## Al3GaZn3 (space group #148)
DFT-r2SCAN results
calculated density: 5.31 g/cc
energy above the convex hull of competing phases: 53 meV per atom
atomization energy per atom: 2.52 eV/atom
electronic density of states at the Fermi level N(EF): 0.32 per eV per atom

## Co4MnTa (space group #156)
DFT-r2SCAN results
bulk modulus: 191 GPa

## In2Si2O5 (space group Pbcn)
DFT-HSE06 results
theoretical lowest direct bandgap: 0.84 eV
calculated density: 3.84 g/cc
energy above the convex hull of competing phases: 59 meV per atom

## SnCdCuRb4Sb (space group #51)
DFT-r2SCAN results
cell volume per atom: 39.2 A^3/atom

## zincblende SnC
DFT-r2SCAN results
theoretical EP at the smallest direct gap: 10.97 eV

## ZrSnO4 (space group P2/c)
DFT-r2SCAN results
magnetic moment: 0.00 Bohr magnetons per atom

## Ga2MgGeN4 (space group #7)
DFT-r2SCAN results
bulk modulus: 179 GPa

## YIrO3 (space group Cmcm), temperature: 300
Boltzmann equation in PET-MAD, on a structure that the potential relaxed and DFT didn't results
ratio of coherences' conductivity κC to total lattice thermal conductivity at 300 K (Boltzmann equation, machine-learned force field): 1.07 %
relative contribution of four-phonon processes to the scattering of heat-carrying modes at 300 K, from the Boltzmann transport equation with a machine-learned potential: 5.1 %
Λ at κ_cum/κL = 0.5 (MLP-based phonon BTE, 300 K): 44.8 nm
MLIP lattice thermal conductivity in the a direction at 300 K from the phonon BTE: 27.66 W/(m K)
BTE-calculated LTC along the b axis at 300 K using a machine-learning force field (MLFF): 14.28 W/(m K)
κph ∥ c (300 K, BTE, ML potential): 20.35 W/(m K)

## Li3Y2GaN4 (space group P-3m1)
DFT-r2SCAN results
cell volume per atom: 11.4 A^3/atom

## Al5ZnMg5CsTe14 (space group #1)
DFT-r2SCAN results
calculated density: 4.22 g/cc
atomization energy per atom: 3.16 eV/atom

## Mo7TaK8O24 (space group #123)
DFT-r2SCAN results
reflectance contrast between polarisations at 633 nm: 32 points
imaginary part of the interband dielectric function averaged over 800–2500 nm: 5.4
mean absorption cross section per unit volume of a small sphere in water at wavelengths from 700 to 1350 nm: 47.9 μm² per μm³
mean absorption cross section per unit volume of a small sphere in water at wavelengths from 400 to 700 nm: 3.6 μm² per μm³

## CuSbI (space group #166)
r2SCAN+rVV10 results
calculated density: 5.83 g/cc
energy above the convex hull of competing phases: 71 meV per atom
atomization energy per atom: 2.89 eV/atom

## GeSeS (space group #5)
DFT-r2SCAN results
formation energy: -0.33 eV/atom

## Be13Pd2Li3 (space group #187)
DFT-PBEsol results
modulus of rigidity (G): 82 GPa
elastic modulus (E): 195 GPa

## TiVO3 (space group R-3)
r2SCANh results
maximum on-site magnetic moment: 2.03 μB
μ_0M_s: 0.00 T
energy gain of the FM state over the most stable alternative spin configuration: -242 meV per magnetic atom

## Sc2B4O9 (space group #5)
r2SCAN, of the electrons alone, at long wavelengths results
birefringence: 0.026
refractive index: 1.728

## Nb2BaKO6 (space group #225)
DFT-r2SCAN results
magnetic moment: 0.00 Bohr magnetons per atom

## Zr2B3 (space group #63), spin-orbit: if heavy
DFT-r2SCAN results
line resistivity at 8 nm linewidth and 300 K (square cross-section, r2SCAN with any spin-orbit coupling correction): 22.3 μΩ·cm

## Mg3BiN (space group Pm-3m)
r2SCAN+rVV10 results
formation energy: -0.67 eV/atom

## NbTaSiTe4 (space group #4)
DFT-HSE06 results
theoretical band gap: 0.31 eV

## InNi2Mg (space group #225)
a learned potential, Reuss's bound at 300 K, on a structure that the potential relaxed and DFT didn't results
Reuss bulk modulus at 300 K from a machine-learning interatomic potential: 108.0 GPa

## (11-20) Os3CoTa3TiSb4 surface (space group #160), spin-unpolarized
DFT-r2SCAN results
E_surf: 2.33 J/m2

## Tl2BaTe2 (space group R-3m)
DFT-HSE06 results
theoretical lowest direct bandgap: 2.13 eV
theoretical band gap with SOC: 1.57 eV

## La3Th (space group Pm-3m)
DFT-r2SCAN results
theoretical band gap: 0.00 eV

## Ga5CoDy (space group #123)
DFT-r2SCAN results
modulus of rigidity (G): 63 GPa
elastic modulus (E): 155 GPa

## InPS4 (space group #82)
DFT (LDA) results
formation energy: -0.39 eV/atom

## AcTa7O19 (space group P1)
DFT-HSE06 results
theoretical lowest direct bandgap: 4.60 eV
calculated density: 8.15 g/cc
energy above the convex hull of competing phases: 33 meV per atom

## NaSbO2 (space group #29)
r2SCAN+rVV10 results
magnetic moment: 0.00 Bohr magnetons per atom

## GeSi6Se12S2 (space group #82), gap: HSE06, wavelength: 190, period: 100, width: 30, height: 150
Meep, on r2SCAN with the gap of HSE06 results
wire-grid extinction ratio (ER) at λ = 190 nm: 42.2 dB
WGP transmittance at 190 nm: 26 %

## Ir2KAs2 (space group #139)
DFT-r2SCAN results
room-temperature resistivity: 30.1 μΩ·cm

## Zr2Sc3N4 (space group #166)
DFT-r2SCAN results
ρph(300 K) along the best-conducting direction (r2SCAN, SOC-corrected where applicable): 24.13 μΩ·cm

## SnNaN (space group #186)
DD-r2SCANH with spin-orbit coupling results
DD-r²SCANH direct–fundamental gap difference Eg,dir − Eg: 0.44 eV